crystal & system & theory & shortest distance from the molecule's C to the surface's Ru [Å] & z(Hf, precursor) − z(top heavy atom, undisturbed layer) [Å] & net molecular charge in the adsorbed state (Bader partitioning) [e] \\
\hline
bare Ru(0001) surface & (cyclopentadienyl)tris(dimethylamido)hafnium adsorbed on a full inhibitor layer of iodoethane (bound by EtI → C2H4* + I* + ½ H2; 2.5 per nm²), less one molecule per cell,, in-plane cell area 1.57 nm² & r2SCAN+rVV10 & 2.15 & 2.1 & -0.27 \\